SiI₂Br [#12] by r2SCAN+rVV10 -> energy spacing of the two uppermost valence bands 0.01 eV